## Sc2NiGa3 in P63/mmc
DFT (r2SCAN) results
E<sub>form</sub>: -0.63 eV/atom

## Si<sub>3</sub>O<sub>4</sub>F<sub>4</sub> in I4/mcm, tetragonal
DFT (r2SCAN) results
net spin moment: 0.00 μB per atom

## NaF2 in C2/m
r2SCAN+rVV10 results
calculated energy band gap: 2.76 eV

## EuMo2Si2B4 in Immm
DFT-PBE results
E<sub>form</sub>: -0.27 eV/atom